amorphous InGaZnO_x (In/Ga/Zn molar ratio 1/2/1), O atom (bonded to 1 In, 1 Ga and 1 Zn; 3.68 Å from the defect) at an O vacancy holding two H (charge 0; as two H on metals; the missing O was bonded to 2 Ga and 1 Zn; nearest metals Ga at 1.7 Å, Zn at 2.6 Å, Ga at 2.6 Å, Ga at 3.1 Å and Ga at 3.1 Å)
functional: LAK on r²SCAN geometries
remark: such values missed their lab check; a learned potential made the glass; includes a lasting rearrangement of the glass
¹⁷O C_Q: 6.00 MHz

fluorite CaF2, migration of the Zn_Ca–V_Ca pair, path: the lowest for long-range travel, charge -2
functional: HSE06
remark: a rival form or path lies close; not checked against measurements
lowest principal component of the activation elastic dipole tensor, transition state minus the orientation average of the ground state (positive if the crystal expands): 0.7 eV
ΔP_2 (ΔP_1 ≤ ΔP_2 ≤ ΔP_3), principal values of the saddle-point elastic dipole minus the orientation-averaged ground-state dipole, positive = expansive: 7.8 eV
highest principal value of the activation elastic dipole tensor (saddle point minus orientation-averaged ground state, positive for expansion): 12.3 eV

polar o-HfO2 with 12.5% of the cations replaced by Y and 3.12% of the O sites left vacant as compensation, clamped to the polar phase's (001) plane at 0% biaxial strain, in its own lowest orientation, one quasi-random Hf28Y4O62 cell
functional: LDA
remark: not checked against measurements
relative energy (polar Pca2_1 film = 0): 0.0 meV per formula unit

AlTa2C (P63/mmc, #194), F_i defect, under 1 bar of F2, if no compound forms
functional: RPBE on rescaled r²SCAN geometries
remark: not checked against measurements; beyond the dilute limit, so only a formal value
log₁₀ c_eq (dissolved F atoms per host atom, T = 100 °C): 18.7
log₁₀ c_eq (dissolved F atoms per host atom, T = 400 °C): 8.4
log₁₀ c_eq (dissolved F atoms per host atom, T = 800 °C): 3.7

β-Si3N4(0001) with 6.0 NH2/nm² and 6.0 NH/nm², band of the rock of NH2 bonded to Si (the higher in wavenumber of 2 such; 4 modes per cell) at the reacting site after the step N-MoF5* + N2H4 → N-MoF4(NHNH2)* + HF (earlier: MoF6 binds at N-H and loses F as HF; one surface proton had also moved), 1.5 nm² cell
functional: PBEsol
remark: not checked against measurements; the product may have lower forms
I_IR per cell (E ⊥ surface): 15 km/mol

a-SiO2 (4.1 OH/nm²), band of the rock of CH2 bonded to two C (mixed with the skeletal bend at CH2 bonded to two C; the lower in wavenumber of 2 such; one mode per cell) at the reacting site after the step O-H* + SiMe3(NC4H8) → O-SiMe2(NC4H8)* + CH4, 1.5 nm² cell
functional: rev-vdW-DF2
remark: such values missed their lab check in r2SCAN+rVV10; one small patch, and a learned potential made the glass; the product may have lower forms
harmonic frequency ω: 562 1/cm

an extra Ti atom in amorphous HfAl2O5, charge +2, mean over cells' lowest sites
functional: r²SCAN
remark: this method missed its lab check; a learned potential made the glass
distance from Ti to its nearest neighbor: 1.93 Å

clean Ta(110) surface, C atom (in C4O4W; bonded to O and W) of the adsorbed product of the step W(CO)5* → W(CO)4* + CO* (earlier: W(CO)6 dissociates at its bond to CO), coverage 0.81 per nm²
functional: r²SCAN ΔSCF on r²SCAN+rVV10 geometries
remark: its lab check passed, but had no case like this; the product may have lower forms
C 1s BE (vs. E_F, one-point calibration to experiment): 285.44 eV

initially bare (111) surface of Cu2O after replacing 2.4 O per nm² with 2 Cl each, removal of one surface atom as CuCl(g), 1.24 nm² cell
functional: HSE06//r²SCAN+rVV10
remark: not checked against measurements; a rebuilt layer, which a real surface needn't reach; an upper bound; its electronic state is in doubt
removal energy at the easiest site found, with any ligands taken from the surface: 2.16 eV

the reaction SiH3N(CH3)2* → N(CH3)2* + SiH3* on Ni/Si-terminated NiSi(010) (axes b < a < c)
functional: RPBE//rev-vdW-DF2
remark: not checked against measurements; a pose with a barely broken bond is lower
reaction energy at infinite separation of the adsorbed species: -0.17 eV

polar o-ZrO2 with 6.25% of the cations replaced by La and 1.56% of the O sites left vacant as compensation, (111) film at 0% biaxial strain, one quasi-random Zr30La2O63 cell, uniform polarization reversal with the polar and spacer layers swapping roles
functional: HSE06 on r²SCAN+rVV10 geometries
theoretical E_gap (at the transition state): 5.10 eV

aminated monoclinic HfO2(001), with 3.8 bridging NH2 and 3.8 bridging OH per nm², surface Hf atom (bonded to 5 O and N, and to N of the adsorbate; 1.2 Å below the adsorbate-free surface's top heavy atom) beside intact adsorbed pyridine, coverage 0.95 per nm²
functional: HSE06 ΔSCF on r²SCAN+rVV10 geometries
remark: its lab check passed, but had no case like this; the surface is metastable, as it has a lower form; less sure for a transition metal in a compound
XPS chemical shift of Hf 4f7/2 from the substrate component: -0.11 eV

SiH2I2 adsorbed on Si-terminated tetragonal MoSi2(112) precovered with 3.6 (Cp) per nm², 1.65 nm² cell
functional: rev-vdW-DF2
remark: the search may have missed a lower arrangement of the layer
net adsorbate charge (Bader partitioning of the electron density): 0.02 e
ΔWF on adsorption: 0.00 eV
highest harmonic vibrational frequency of the adsorbate: 2197 1/cm

amorphous In-Ga oxide (In:Ga = 1:2), O atom (neighbours Ga at 1.91 Å (which has 4 O), Ga at 1.92 Å (4 O), In at 2.26 Å (5 O); 1.64 Å from the defect) at an O vacancy (charge +2; the missing O was bonded to 3 Ga; nearest metals Ga at 1.9 Å, Ga at 2.1 Å, Ga at 2.4 Å, Ga at 3.1 Å and In at 3.3 Å), 1 eV broadening, energy scale calibrated to ZnO's measured peak
functional: r²SCAN with half a core hole
remark: such values missed their lab check; a learned potential made the glass
leading-edge position of the O K-edge XAS at σ_abs = 0.25 Mb: 532.32 eV
center of gravity of the O K-edge absorption from 528 to 548 eV: 538.43 eV
1st peak energy in O K-XANES (of 3 peaks): 535.1 eV
O K-edge absorption peak energy (2nd of 3 peaks): 543.3 eV
O K-edge absorption peak energy (3rd of 3 peaks): 547.1 eV

amorphous InGaZnO_x (In/Ga/Zn molar ratio 1/3/2), In atom (bonded to 5 O; to 6 O without the defect; 3.68 Å from the defect) at an O vacancy with one H 2.2 Å away (charge -1; as H on metal; the missing O was bonded to 3 Ga; the metals nearest to the vacant site are Ga at 1.6 Å, Ga at 1.6 Å, Ga at 2.5 Å, Ga at 3.2 Å and Ga at 3.3 Å)
functional: LAK on r²SCAN geometries
remark: such values missed their lab check, which had only other elements; a learned potential made the glass; metals trap two of the electrons, and in HSE06 such forms are almost never as stable as charge +1
¹¹⁵In NQCC (C_Q): -419 MHz

cleavage of the Si–O bond by aqueous HF2⁻ in the SiF3-OSi(OH)3 cluster model of SiO2, 1 further explicit water, etchant at 1 mol/L, associative path
functional: LC-ωPBE-D3(BJ)/SMD//B3LYP-D4
remark: this method missed its lab check; with so few waters the separated reactants lie too high, so the etchant seems too reactive
ΔG of the reactant complex vs. separated reactants (25 °C): 7.8 kJ mol⁻¹
G_rel of the 1st TS (forming Si–F bond, 25 °C, zero at separated reactants): 14.9 kJ mol⁻¹
Gibbs free energy at 25 °C of adduct intermediate Int1 referenced to the infinitely separated reactants: -23.4 kJ mol⁻¹
G_rel of the second TS (H transfer and Si–F bond formation, 25 °C, zero at the isolated reactants): 7.4 kJ mol⁻¹
Gibbs free energy change from the separated reactants to the second intermediate, an adduct, at 25 °C: -4.2 kJ mol⁻¹
Gibbs energy ΔG of transition state 3 (hydrogen transfer step) with respect to infinitely separated reactants at 25 °C: 12.7 kJ mol⁻¹

bare Pt(111) surface, ordered monolayer of the thiol C7H8S (R-SH → RS* + ½ H2, R = benzyl), 4.28 molecules per nm², 2 per cell
functional: rev-vdW-DF2
average number of bonds to the surface: 2.5 per molecule
average adsorbate–substrate bond length d(S–Pt): 2.41 Å

amorphous InGaZnO_x (In/Ga/Zn molar ratio 4/1/1), O atom (bonded to 4 In; 2.80 Å from the defect) at an O vacancy holding two H (charge 0; as two H on metals; the missing O was bonded to 4 In; nearest metals In at 2.1 Å, In at 2.2 Å, In at 2.3 Å, In at 2.4 Å and Ga at 3.2 Å)
functional: r²SCAN
remark: such values missed their lab check; a learned potential made the glass; the sign means little, as η is near 1
¹⁷O C_Q: -2.73 MHz
asymmetry parameter of the nuclear quadrupole interaction: 0.98

B-Ta2O5, Pd_Ta defect
functional: r²SCAN
remark: this charge state isn't settled
closest palladium–oxygen distance, charge state +2: 1.90 Å
off-center distance of the Pd dopant, charge state +2: 0.19 Å
closest palladium–oxygen distance, charge state +1: 1.91 Å
off-center distance of the Pd dopant, charge state +1: 0.19 Å
closest palladium–oxygen distance, charge state 0: 1.92 Å
off-center distance of the Pd dopant, charge state 0: 0.18 Å

amorphous Si42C10O64 cell representing H-free SiOC with 9 at.% C, reaction Si-O + HBr → Si-Br + H-O of one molecule with one Si-O bond, at one 1.66 Å bond picked as typical, with the attacked Si bonded to 3 O and 1 C, and the leaving O to 2 Si at an angle of 129° to the bond
functional: PBE0-D3(BJ) on r²SCAN+rVV10 geometries
remark: barely checked against measurements; the glass is a bond-switching model; probably about 0.2 eV too low, to judge by coupled cluster on molecules; the attacked bond doesn't fully break
TS energy (relative to the isolated molecule and bare glass): 1.63 eV
transition-state energy above the molecule's lowest state beside the bond: 2.07 eV

non-crystalline Ga-Zn oxide of metal composition Ga:Zn = 1:5, Zn atom (bonded to 4 O at 1.91 to 2.00 Å), defect-free, quenched sample 3
functional: LAK on r²SCAN geometries
remark: such values missed their lab check; a learned potential made the glass
⁶⁷Zn quadrupolar coupling constant C_Q: 24.3 MHz

amorphous InGaZnO_x (In/Ga/Zn molar ratio 5/1/6), O atom (bonded to 2 In and 2 Zn; 3.24 Å from the defect) at interstitial H (charge -1; as H on metal; nearest metals Zn at 1.6 Å, In at 2.0 Å, Zn at 2.4 Å, Zn at 2.6 Å and Zn at 3.2 Å)
functional: HSE06 on r²SCAN geometries
remark: such values missed their lab check; a learned potential made the glass; usually not the lowest form at this charge; includes a lasting rearrangement of the glass
¹⁷O C_Q: -2.22 MHz

reactant complex of the gas-phase ligand exchange SiH3N(CH3)2 + In(CH3)3 → SiH2(CH3)(N(CH3)2) + InH(CH3)2, singlet
functional: ωB97X-D3(BJ)
In–H distance (bond formed in the reaction): 3.38 Å
indium-hydrogen bond order from Mayer analysis for the bond that the reaction forms: 0.00

initially bare Rh(100), after adsorbing 3.5 I per nm², 1.15 nm² cell
functional: r²SCAN+rVV10
remark: from a provisional projection; its electronic state is in doubt; r2SCAN+rVV10's magnetism here may be an artefact
average I–Rh ICOHP of added I bonded to 4 Rh: -1.67 eV
ICOBI-derived mean bond order of I–Rh bonds formed by added I having 4 Rh in the first coordination shell: 0.28